The (0001) surface of In3TeSe3 in R-3 (ending in 3 Se over 3 In) was studied in r²SCAN+rVV10, where its γ_surf equals 0.1 J/m2.